Computed values

DFT (r2SCAN) run on Si₂Ge≡Ge• centre near the SiO2/relaxed Si0.25Ge0.75(001) interface, 1.4 Å into the Si0.25Ge0.75 from interface 1, total charge +1, reaction: Ge-H → bare Ge + H in a nearby bond (remark: one path at one site in one model; the same calculation in HSE06 missed its lab check) finished: ETS (ref. neutral passivated site + h⁺ at the Si0.25Ge0.75 VBM) = 2.36 eV, relative energy of the final state, referenced to the neutral passivated site and a Si0.25Ge0.75 VBM hole = 1.83 eV